DFT results

r2SCAN+U run on orthorhombic Mn2Gd2O7 (space group Imma) finished: density = 7.13 g/cm³, energy above competing phases = 53 meV/atom
r2SCAN meta-GGA run on tetragonal VPd2O6 (space group P4_2/mnm) finished: density = 6.42 g/cm³, energy above competing phases = 48 meV/atom, cohesive energy = 4.53 eV/atom
r2SCAN+rVV10 run on monoclinic GaAgTeS (space group Cc) finished: density = 5.53 g/cm³, energy above competing phases = 27 meV/atom, cohesive energy = 3.38 eV/atom
r2SCAN meta-GGA run on rhombohedral Zn2Ca3O5 (space group R-3m) finished: density = 4.59 g/cm³, energy above competing phases = 143 meV/atom, cohesive energy = 4.78 eV/atom
r2SCAN meta-GGA run on cubic ScRbFr2F6 (space group Fm-3m) finished: density = 5.45 g/cm³, energy above competing phases = -33 meV/atom
r2SCAN+rVV10 run on triclinic RuBiO5 (space group P-1) finished: density = 7.08 g/cm³, energy above competing phases = 25 meV/atom, cohesive energy = 4.41 eV/atom
r2SCAN meta-GGA run on triclinic Hf2GaO4 (space group P1) finished: density = 9.05 g/cm³, energy above competing phases = 87 meV/atom, cohesive energy = 7.02 eV/atom, states at Fermi level = 0.03 per eV per atom
r2SCAN meta-GGA run on trigonal Sn29Si31Bi10 (space group P3), spin polarisation off finished: density = 5.20 g/cm³, cohesive energy = 3.69 eV/atom
r2SCAN meta-GGA run on hexagonal CaSe (space group P6_3/mmc) finished: density = 3.73 g/cm³, energy above competing phases = 77 meV/atom, cohesive energy = 4.55 eV/atom [measured: CaSe (Fm-3m): cohesive energy 776 kJ/mol (heats of formation); CaSe (cubic, Fm-3m): density 3.8 g/cm³ (298 K)]
SCAN run on BiNbO4 (space group C2) finished: density = 5.00 g/cm³ [measured: BiNbO4 (phase not stated): density 7.297 g/cm³ (from XRD lattice parameters)]
r2SCAN+rVV10 run on trigonal W2Te3 (space group P-31c) finished: density = 9.15 g/cm³, energy above competing phases = 200 meV/atom, cohesive energy = 4.76 eV/atom, states at Fermi level = 0.65 per eV per atom
r2SCAN meta-GGA run on Nb3Pd4C3 (space group P4/nmm) finished: density = 9.41 g/cm³, energy above competing phases = 96 meV/atom, cohesive energy = 6.21 eV/atom, states at Fermi level = 0.46 per eV per atom
r2SCAN meta-GGA run on cubic antiperovskite BiSr3N finished: density = 5.64 g/cm³, energy above competing phases = -165 meV/atom
r2SCAN+rVV10 run on monoclinic WBi2O7 (space group Pc) finished: density = 8.94 g/cm³, energy above competing phases = 117 meV/atom, cohesive energy = 4.94 eV/atom
r2SCAN meta-GGA run on trigonal Sn3Si3Bi (space group P-3) finished: density = 5.28 g/cm³, energy above competing phases = 105 meV/atom, cohesive energy = 3.62 eV/atom, states at Fermi level = 0.02 per eV per atom
r2SCAN meta-GGA run on tetragonal TiSrO (space group P4/nmm) finished: density = 4.80 g/cm³, energy above competing phases = 97 meV/atom, cohesive energy = 5.01 eV/atom, states at Fermi level = 0.47 per eV per atom
DFT (PBEsol) run on orthorhombic MnNa2N2 (space group Ibam) finished: density = 3.40 g/cm³, energy above competing phases = -10 meV/atom, states at Fermi level = 0.29 per eV per atom
r2SCAN meta-GGA run on monoclinic VO2F (space group Cc) finished: density = 3.71 g/cm³, energy above competing phases = 40 meV/atom, cohesive energy = 5.41 eV/atom
r2SCAN meta-GGA run on Ba3RuO5 (space group Cmmm) finished: density = 6.56 g/cm³, energy above competing phases = -7 meV/atom, cohesive energy = 5.36 eV/atom, states at Fermi level = 0.13 per eV per atom
r2SCAN+rVV10 run on RbFe2S3 (space group Cmcm) finished: density = 3.52 g/cm³, energy above competing phases = -43 meV/atom, cohesive energy = 4.24 eV/atom
r2SCAN+rVV10 run on cubic Bi4In3CdLi (space group P-43m) finished: density = 7.05 g/cm³, energy above competing phases = 9 meV/atom, cohesive energy = 2.47 eV/atom, states at Fermi level = 0.02 per eV per atom
r2SCAN meta-GGA run on monoclinic Li7O3 (space group P2/m) finished: density = 1.68 g/cm³, energy above competing phases = 21 meV/atom, cohesive energy = 3.72 eV/atom, states at Fermi level = 0.05 per eV per atom
r2SCAN meta-GGA run on Cr2Ga3Si (space group Aem2) finished: density = 6.27 g/cm³, energy above competing phases = 78 meV/atom, cohesive energy = 3.43 eV/atom, states at Fermi level = 0.35 per eV per atom
r2SCAN+rVV10 run on trigonal CdSb4Te4 (space group P-3m1) finished: density = 6.43 g/cm³, energy above competing phases = 34 meV/atom, cohesive energy = 2.66 eV/atom, states at Fermi level = 0.11 per eV per atom